Computed values

orthorhombic Ga$_2$Zn$_2$Cu$_7$(010) surface in Imm2, orthorhombic, 5.4 Å thick film; LDA (remark: doubtful: it includes the strain energy of another functional's geometry); surface energy 1.9 J/m2
Ru2Ni3Cu2 in R3m, (11-20) surface, 6.4 Å film; r²SCAN (remark: doubtful); surface energy 2.3 J/m2
orthorhombic SrO$_3$(100) surface in Aea2, orthorhombic, 14.7 Å thick film; HSE06; surface energy 0.5 J/m2
cubic InCoIrHf(110) surface in F$\bar{4}$3m, cubic, 4.5 Å thick film; r²SCAN (remark: doubtful: it includes the strain energy of another functional's geometry); surface energy 1.8 J/m2
CoPt2Cu in P4/mmm, (110) surface, 7.6 Å film; PBEsol; surface energy 2.4 J/m2
tetragonal Rh$_3$RuHf$_4$(100) surface in I4/mmm, tetragonal, 11.3 Å thick film; PET-MAD-S 1.6 (machine-learned potential); surface energy 1.8 J/m2
monoclinic Nb$_3$Zr$_2$Hf$_2$N$_7$(100) surface in C2/m, monoclinic, 9.9 Å thick film; optB88-vdW (remark: doubtful: it includes the strain energy of another functional's geometry); surface energy 2.3 J/m2
tetragonal FeHf$_4$Si(101) surface in P4/mcc, tetragonal, 8.2 Å thick film; HSE06 (remark: doubtful: it includes the strain energy of another functional's geometry); surface energy 2.0 J/m2
tetragonal AlSc$_2$Si$_2$(100) surface in P4/mbm, tetragonal, 19.6 Å thick film; SevenNet-0 (machine-learned potential); surface energy 1.4 J/m2
hexagonal AlBa$_2$(10$\bar{1}$0) surface in P$\bar{6}$2m, hexagonal, 22.7 Å thick film; PBEsol; surface energy 0.4 J/m2
TaNbGe in Pnma, (001) surface, 12.7 Å film; r²SCAN+SOC; surface energy 2.3 J/m2
trigonal K$_2$CsAt$_3$(11$\bar{2}$0) surface in P$\bar{3}$m1, trigonal, 10.4 Å thick film; MS-PBEl (remark: doubtful: it includes the strain energy of another functional's geometry); surface energy 0.1 J/m2
orthorhombic Sn$_4$CuNiCa$_2$(010) surface in Amm2, orthorhombic, 8.7 Å thick film; PBEsol; surface energy 0.8 J/m2
monoclinic NbTa$_2$Sc$_3$C$_6$(010) surface in C2/m, monoclinic, 14.3 Å thick film; r²SCAN; surface energy 3.3 J/m2
monoclinic Al$_2$Ga$_4$Ca$_3$(010) surface in C2/m, monoclinic, 6.6 Å thick film; HSE06 (remark: doubtful: it includes the strain energy of another functional's geometry); surface energy 1.0 J/m2
tetragonal Mn$_5$Nb$_4$Zr(101) surface in P4/mmm, tetragonal, 6.0 Å thick film; PET-OMat-S (machine-learned potential); surface energy 2.6 J/m2